Calculated properties

## tetragonal Ca₂Mg₂GeSi in P4mm, temperature: 600 K
DFT-r2SCAN results
phonon thermal conductivity in the a direction inside one 100 nm grain: 2.1 W/m-K
intragrain lattice thermal conductivity along b for a grain size of 100 nm: 2.1 W/m-K
κ_L ∥ c (within one 100 nm grain): 1.5 W/m-K